Calculated properties

r²SCAN+rVV10 run on calcium-doped HfO2, monoclinic P21/c polymorph, 3.12% cation-site substitution, 1.56% of O sites vacant as compensation, clamped to the polar phase's (001) plane at 0% biaxial strain, in its own lowest orientation, one quasi-random Hf31CaO63 cell finished: Bader charge of Ca (average) = 1.57 e, Bader charge of Hf (average) = 2.72 e, Bader charge of O (average) = -1.36 e
r²SCAN+rVV10 run on tetragonal (P42/nmc) ZrO2:Ca with Ca at a cation-site fraction of 3.12% and compensating V_O at an O-site fraction of 1.56%, clamped to the polar phase's (001) plane at -3% biaxial strain, in its own lowest orientation, one quasi-random Zr31CaO63 cell finished: Bader charge of Ca (average) = 1.57 e, Bader charge of Zr (average) = 2.69 e, Bader charge of O (average) = -1.35 e
r²SCAN+rVV10 run on Hf0.5Zr0.5O2 (polar orthorhombic Pca2₁) doped with Ca on 3.12% of the cation sublattice and charge-balanced by vacancies on 1.56% of O sites, (001) film at -3% biaxial strain, one quasi-random Zr16Hf15CaO63 cell finished: Bader charge of Ca (average) = 1.57 e, Bader charge of Hf (average) = 2.72 e, Bader charge of Zr (average) = 2.68 e, Bader charge of O (average) = -1.35 e